With LDA, we obtain for a neutral V_S center (site 2 of 6) in cadmium zinc sulfide Cd5ZnS6 (Pm, No. 6) (24-atom supercell, elemental reference states) (remark: doubtful: it includes the strain energy of another functional's geometry) a formation energy of 3.3 eV.
Calculations on a neutral Co_Sr center in strontium cobalt rhenium oxide Sr2CoReO6 (P21/c, No. 14) (40-atom supercell, elemental reference states) with PBEsol (remark: not the ground state) yield a formation energy of 6.4 eV.
Calculations on the cesium potassium nickel oxide CsK3NiO4 (Cm, No. 8) with PBEsol yield a magnetic moment of 0.2 μB per atom.
Calculations on a (001) film of Y3Sc2 (about 8 Å thick ({11-21} on the underlying hexagonal axes)) with HSE12s yield a work function Φ of 3.2 eV.
With BEEF-vdW, we obtain for B substituting for Al in NiAs-type AlAs (P63/mmc) (1 in 18) (remark: doubtful: it includes the strain energy of another functional's geometry) a substitution energy E_sub of 2.4 eV.
With rev-vdW-DF2, we obtain for W substituting for In in InSiTe3 (P-31m) (1 in 6) (remark: doubtful: the moment doesn't fit the electron count, so bands are partly filled on this k-mesh) a total magnetization of the cell of 2.739 Bohr magnetons and a maximum local spin moment of 1.547 Bohr magnetons.
Calculations on the titanium tantalum niobium carbide TiTa2Nb5C4 (P3m1, No. 156) with HSE06 yield an electronic density of states near the Fermi level (within about 0.4 eV) of 0.339 states/eV per atom.
With BEEF-vdW, we obtain for a neutral Ge_Al center in Al3GeIrSnY3 (P3, No. 143) (27-atom supercell, elemental reference states) (remark: doubtful: it includes the strain energy of another functional's geometry) a formation energy of 0.8 eV.